Calculated properties

- clean TiN(100), reaction [C6H6N]* + Ru(EtCp)2 → EtCp* + [C6H6N]Ru(EtCp)* (Ru(EtCp)2 = bis(ethylcyclopentadienyl)ruthenium) at a full inhibitor layer of aniline (bound by aniline → C6H6N* + ½ H2; 4.5 per nm²), less one molecule per cell,, at a gas pressure of 10 Pa, in a 1.78 nm² simulation cell: transition-state theory on optB88-vdW//r2SCAN+rVV10 (remark: not checked against measurements; a lower path may exist; from a constrained structure, not a true saddle; its electronic state is in doubt; with estimated vibrations) Arrhenius activation energy for reaction from the adsorbed state (250 °C) 4.90 eV, log10 of the forward rate constant from the adsorbed state (s⁻¹) at 250 °C -33.7
- methyl-terminated amorphous SiO2 with residual OH (2.8 Si-CH3 and 1.4 OH per nm²), a model of SiOCH, reaction O-H* + Ru(EtCp)2 → O-Ru(EtCp)* + EtCpH (Ru(EtCp)2 = bis(ethylcyclopentadienyl)ruthenium) at a full inhibitor layer of butanoic acid (bound by nPrCOOH + OH* → C4H7O2* + H2O; 0.7 per nm²), at a gas pressure of 10 Pa, in a 1.45 nm² simulation cell: transition-state theory on optB88-vdW//r2SCAN+rVV10 (remark: not checked against measurements; one patch of a glass that a learned potential made; the slab may have a lower form; with estimated vibrations) Arrhenius activation energy for reaction from the adsorbed state (250 °C) 2.13 eV, log10 of the forward rate constant from the adsorbed state (s⁻¹) at 250 °C -7.3, log10 of the back-reaction rate constant in s⁻¹ at 250 °C 7.7, kB T² d ln k_des/dT for the gaseous product at 250 °C 1.45 eV, log10 k_des (k_des in s⁻¹) for the gaseous product at 250 °C 5.2, log10 of the reactive uptake coefficient at 250 °C -20.3
- bare Ru(0001), reaction [C4H9S]* + CoCp(CO)2 → C5H5* + [C4H9S]Co(CO)2 (CoCp(CO)2 = dicarbonyl(cyclopentadienyl)cobalt) at a full inhibitor layer of butanethiol (bound by BuSH → C4H9S* + ½ H2; 5.7 per nm²), 1.57 nm² cell, gas at 10 Pa: transition-state theory on rev-vdW-DF2//r2SCAN+rVV10 (remark: not checked against measurements; a higher saddle may lie on the way; an inhibitor lifts off the surface, over an unknown barrier; from a constrained structure, not a true saddle; includes a rearrangement of the surface; other bonds change too; the products lie above the transition state; the top may be a constrained point on the way into the layer; with estimated vibrations) Arrhenius activation energy for reaction from the adsorbed state (250 °C) 2.28 eV, log10 of the forward rate constant from the adsorbed state (s⁻¹) at 250 °C -10.4, log10 of the reactive uptake coefficient at 250 °C -28.6
- amorphous Si3N4, surface groups: 4.3 NH2/nm² + 4.3 NH/nm², reaction N-H* + MoCl5 → N-MoCl4* + HCl at a full inhibitor layer of trichloro(propyl)silane (bound by Si(nPr)Cl3 + H* → SiC3H7Cl2* + HCl; 2.6 per nm²), at a gas pressure of 10 Pa, in a 1.16 nm² simulation cell: transition-state theory on rev-vdW-DF2//r2SCAN+rVV10 (remark: not checked against measurements; from a constrained structure, not a true saddle; its edge-sharing tetrahedra may be unusually reactive; one patch of a glass that a learned potential made; the slab has a lower form; with estimated vibrations) Arrhenius activation energy for reaction from the adsorbed state (400 °C) 1.86 eV, log10 of the forward rate constant from the adsorbed state (s⁻¹) at 400 °C -3.2, log10 of the back-reaction rate constant in s⁻¹ at 400 °C 12.1, log10 of the reactive uptake coefficient at 400 °C -15.9
- amorphous Al2O3 with 7.2 OH per nm², reaction O-H* + HfCl4 → O-HfCl3* + HCl at a full inhibitor layer of aniline (bound by aniline + OH* → C6H6N* + H2O; 4.5 per nm²), less one molecule per cell,, 1.11 nm² cell, gas at 10 Pa: transition-state theory on r2SCAN+rVV10 (remark: not checked against measurements; a higher saddle may lie on the way; from a constrained structure, not a true saddle; one patch of a glass that a learned potential made; the slab has a lower form; with estimated vibrations) Arrhenius activation energy for reaction from the adsorbed state (250 °C) 0.96 eV, log10(A / s⁻¹) for the reaction from the adsorbed state at 250 °C 13.1, log10 of the forward rate constant from the adsorbed state (s⁻¹) at 250 °C 3.8, log10 of the reactive uptake coefficient at 250 °C -0.2
- a-HfO2 with an OH site density of 6.7 sites/nm², reaction [C4H9O3P]H* + Hf(MeCp)2Me(OMe) → [C4H9O3P]Hf(MeCp)2(OMe)* + CH4 (Hf(MeCp)2Me(OMe) = methoxo(methyl)bis(methylcyclopentadienyl)hafnium) at a full inhibitor layer of butylphosphonic acid (bound by BuPO3H2 + OH* → PC4H10O3* + H2O; 3.3 per nm²), less one molecule per cell,, at a gas pressure of 10 Pa, in a 1.19 nm² simulation cell: transition-state theory on rev-vdW-DF2//r2SCAN+rVV10 (remark: not checked against measurements; an unconfirmed saddle; one patch of a glass that a learned potential made; with estimated vibrations) Arrhenius activation energy for reaction from the adsorbed state (250 °C) 1.13 eV, log10 of the forward rate constant from the adsorbed state (s⁻¹) at 250 °C 2.5, log10 of the back-reaction rate constant in s⁻¹ at 250 °C -4.8, log10 of the reactive uptake coefficient at 250 °C -6.2
- clean (110) facet of W, reaction EtI → C2H4* + I* + H* (in which further bonds part too; EtI = iodoethane), at a gas pressure of 10 Pa, in a 1.13 nm² simulation cell: transition-state theory on rev-vdW-DF2//r2SCAN+rVV10 (remark: this method missed its lab check on sticking probabilities; a structure isn't fully relaxed) Arrhenius activation energy for reaction from the adsorbed state (250 °C) 0.09 eV, log10 of the forward rate constant from the adsorbed state (s⁻¹) at 250 °C 11.7, log10 of the reactive uptake coefficient at 250 °C 0.0
- bare Cu(111), reaction [C4H9S]* + AlMe2(OiPr) → Me* + [C4H9S]AlMe(OiPr) (AlMe2(OiPr) = isopropoxodimethylaluminium) at a full inhibitor layer of butanethiol (bound by BuSH → C4H9S* + ½ H2; 6.1 per nm²), less one molecule per cell,, 1.48 nm² cell, gas at 10 Pa: transition-state theory on r2SCAN+rVV10 (remark: not checked against measurements; an unconfirmed saddle; with estimated vibrations) Arrhenius activation energy for reaction from the adsorbed state (250 °C) 1.05 eV, log10(A / s⁻¹) for the reaction from the adsorbed state at 250 °C 13.1, log10 of the forward rate constant from the adsorbed state (s⁻¹) at 250 °C 2.9, log10 of the back-reaction rate constant in s⁻¹ at 250 °C 12.1, log10 of the reactive uptake coefficient at 250 °C -9.2